| Compound | Space group | Theory | Remark | Formation enthalpy [eV/atom] |
|---|---|---|---|---|
| HgZnSe2 | P6_3mc | r2SCAN | doubtful: it includes the strain energy of another functional's geometry | -0.53 |
| AuGaSSe | R3m | PBE+D3(BJ) | - | -0.28 |
| TiGeSiN4 | Cm | optB88-vdW | - | -0.84 |
| HfZrSe4 | I4_1/a | PBEsol | - | -1.08 |
| Gd6Os7Al16 | Fm-3m | PBE+U | - | -0.54 |
| PtSSe | P3m1 | optB86b-vdW | - | -0.42 |
| Y3GaN4 | Pm-3m | MACE-MPA-0 (machine-learned potential) | - | -1.17 |
| AgPd2CrO4 | C2/c | PBE+U | - | -0.98 |
| CdSnO2 | P4mm | MACE-MPA-0 (machine-learned potential) | doubtful: it includes the strain energy of another functional's geometry | -1.11 |
| Mo2S3Se | P3m1 | optB86b-vdW | doubtful: it includes the strain energy of another functional's geometry | -0.95 |
| NaBBr4 | Cmcm | PBE+D3(BJ) | doubtful: it relaxed to a cell whose proportions differ from the given one's by over 8% | -1.07 |
| BaAgCoF6 | Cc | PBE+U | - | -2.68 |
| In5AlN6 | Pmm2 | MACE-MPA-0 (machine-learned potential) | - | -0.17 |
| In3Al2P4Sb | Cm | PET-OMAD-S (machine-learned potential) | - | -0.26 |
| TiNbI8 | C2 | PBE+D3(BJ) | - | -0.90 |
| TiNb5W2C4 | Pm | PET-MAD-S 1.6 (machine-learned potential) | - | -0.52 |